Relaxed structures from a DFT study of the reaction Al(dmap)(CH3)2* → Al(dmap)(CH3)* + CH3* on Al-terminated θ-CuAl2(001) precovered with 3.3 dmap per nm²

They can include metastable forms and reference structures, such as a clean host or a free molecule. Learned potentials proposed many of the starting structures, and made any amorphous part.

A slab (Al80C30Cu30H72N6O6), relaxed in rev-vdW-DF2 with the first 60 atoms held:
224
Lattice="13.5152 0 0 0 13.5152 0 0 0 27.5" pbc="T T F"
Al 2.275 0.068 6
Al 5.474 0.428 6
Al 13.447 2.275 6
Al 3.131 2.635 6
Al 7.681 2.771 6
Al 10.88 3.131 6
Al 5.338 4.978 6
Al 8.537 5.338 6
Al 13.087 5.474 6
Al 2.771 5.834 6
Al 10.744 7.681 6
Al 0.428 8.041 6
Al 4.978 8.177 6
Al 8.177 8.537 6
Al 2.635 10.384 6
Al 5.834 10.744 6
Al 10.384 10.88 6
Al 0.068 11.24 6
Al 8.041 13.087 6
Al 11.24 13.447 6
Cu 0 0 7.218
Cu 9.461 1.352 7.218
Cu 5.406 2.703 7.218
Cu 1.352 4.055 7.218
Cu 10.812 5.406 7.218
Cu 6.758 6.758 7.218
Cu 2.703 8.109 7.218
Cu 12.164 9.461 7.218
Cu 8.109 10.812 7.218
Cu 4.055 12.164 7.218
Al 3.987 0.924 8.435
Al 7.186 1.284 8.435
Al 11.736 1.419 8.435
Al 1.419 1.779 8.435
Al 9.393 3.627 8.435
Al 12.591 3.987 8.435
Al 3.627 4.122 8.435
Al 6.826 4.482 8.435
Al 1.284 6.33 8.435
Al 4.482 6.69 8.435
Al 9.033 6.826 8.435
Al 12.232 7.186 8.435
Al 6.69 9.033 8.435
Al 9.889 9.393 8.435
Al 0.924 9.529 8.435
Al 4.122 9.889 8.435
Al 12.096 11.736 8.435
Al 1.779 12.096 8.435
Al 6.33 12.232 8.435
Al 9.529 12.591 8.435
Cu 0 0 9.653
Cu 9.461 1.352 9.653
Cu 5.406 2.703 9.653
Cu 1.352 4.055 9.653
Cu 10.812 5.406 9.653
Cu 6.758 6.758 9.653
Cu 2.703 8.109 9.653
Cu 12.164 9.461 9.653
Cu 8.109 10.812 9.653
Cu 4.055 12.164 9.653
Al 3.112 2.598 10.732
Al 10.977 3.084 10.684
Al 10.671 7.731 10.707
Al 4.984 8.245 10.73
Al 2.263 0.11 10.796
Al 5.461 0.427 10.801
Al 13.502 2.245 10.845
Al 7.704 2.762 10.828
Al 5.308 4.979 10.793
Al 8.537 5.273 10.784
Al 2.803 5.793 10.777
Al 0.402 8.001 10.81
Al 8.158 8.555 10.813
Al 2.612 10.404 10.76
Al 5.823 10.763 10.801
Al 10.374 10.867 10.801
Al 0.081 11.246 10.766
Al 7.98 13.08 10.753
Al 11.248 13.466 10.83
Al 13.084 5.439 10.868
Cu 9.464 1.326 12.101
Cu 5.445 2.718 12.135
Cu 10.796 5.406 12.119
Cu 2.663 8.091 12.112
Cu 8.11 10.764 12.145
Cu 4.035 12.194 12.094
Cu 13.481 0.104 12.198
Cu 1.323 3.978 12.2
Cu 6.785 6.733 12.171
Cu 12.108 9.466 12.172
Al 4.472 6.699 12.924
Al 9.121 7.049 12.866
Al 12.197 7.187 12.93
Al 9.538 12.594 12.949
Al 3.842 1.01 12.975
Al 7.132 1.09 12.982
Al 12.485 3.654 12.978
Al 6.98 4.418 12.955
Al 1.294 6.277 13.004
Al 6.468 9.083 12.998
Al 0.958 9.674 12.954
Al 12.06 11.811 12.953
Al 1.762 12.107 13.013
Al 9.675 3.489 13.065
Al 3.568 3.939 13.087
Al 3.998 9.946 13.124
Al 6.272 12.165 13.129
Al 10.046 9.942 13.547
Al 1.323 1.74 13.584
Al 11.513 1.22 13.661
O 3.942 5.434 14.232
O 8.28 3.88 14.263
O 13.45 6.687 14.255
O 9.366 8.291 14.267
O 1.291 1.392 15.342
H 2.821 13.513 15.257
O 11.049 1.079 15.375
H 10.57 4.942 15.378
H 8.186 5.586 15.403
H 3.726 7.501 15.454
H 0.089 9.116 15.456
H 0.446 12.44 15.462
H 8.416 1.601 15.584
C 8.447 4.526 15.561
C 4.394 5.47 15.616
H 5.498 5.53 15.598
H 7.25 7.312 15.607
H 8.003 10.724 15.55
H 11.239 12.187 15.636
C 13.294 6.987 15.667
C 9.299 8.042 15.688
N 10.116 10.405 15.683
H 8.99 12.189 15.683
H 4.391 3.312 15.765
H 12.205 7.113 15.81
H 1.568 8.202 15.816
H 12.211 10.697 15.831
H 6.643 1.581 15.905
H 9.765 7.056 15.875
C 2.015 0.339 15.955
H 10.163 3.328 16.032
C 9.876 4.388 16.032
C 0.494 8.273 16.038
C 8.884 11.154 16.041
H 12.959 2.701 16.081
H 6.468 3.871 16.087
H 1.242 5.49 16.133
C 11.284 11.206 16.126
H 2.838 4.065 16.174
H 13.083 4.91 16.218
C 7.866 8.001 16.2
H 7.365 8.976 16.164
C 3.929 4.18 16.266
C 3.892 6.773 16.268
H 11.237 8.772 16.279
C 1.147 12.635 16.288
C 7.653 1.598 16.378
C 10.188 9.088 16.357
H 4.52 9.321 16.439
H 1.768 11.737 16.432
C 0.231 5.765 16.473
H 4.154 12.258 16.455
H 12.46 0.21 16.607
C 11.712 1.017 16.636
C 7.452 3.984 16.588
H 2.909 6.609 16.761
H 3.443 1.641 16.942
H 7.768 0.667 16.952
C 12.436 2.323 16.967
H 9.972 4.763 17.063
H 0.382 8.487 17.111
H 8.748 11.16 17.138
H 9.863 0.1 17.196
C 2.69 0.872 17.226
N 4.849 7.383 17.188
H 7.855 7.649 17.245
H 11.271 11.354 17.222
H 0.576 12.79 17.216
H 5.253 13.451 17.205
N 7.824 2.747 17.261
H 11.737 3.082 17.344
H 4.194 4.132 17.331
H 7.344 4.769 17.357
C 4.526 8.789 17.404
H 9.942 9.189 17.432
C 4.438 12.721 17.413
C 10.665 0.648 17.71
H 13.203 2.162 17.738
H 1.91 1.379 17.82
N 0.289 6.036 17.909
H 3.536 8.939 17.894
H 11.996 7.128 18.009
H 5.294 9.247 18.047
H 10.202 1.579 18.116
H 4.84 11.931 18.066
N 3.283 13.338 18.053
H 1.993 4.844 18.219
H 5.954 2.509 18.299
H 5.304 5.649 18.304
H 11.818 5.39 18.411
C 7.05 2.581 18.483
C 12.491 6.273 18.492
C 4.948 6.677 18.456
H 0.464 4.017 18.634
C 0.993 4.994 18.646
N 11.136 13.294 18.796
H 13.122 0.467 18.962
H 7.365 1.659 18.996
H 3.975 6.632 19
H 5.675 7.191 19.104
H 9.218 12.479 19.073
H 7.231 3.43 19.16
C 3.617 0.317 19.376
H 4.379 1.132 19.36
C 12.223 0.346 19.579
H 12.607 6.516 19.559
H 1.11 5.308 19.694
C 10.019 12.953 19.662
H 2.712 0.71 19.865
H 11.963 1.337 20.02
H 4.013 13.011 19.992
H 9.581 0.331 20.168
H 10.346 12.247 20.439
H 12.472 13.175 20.402
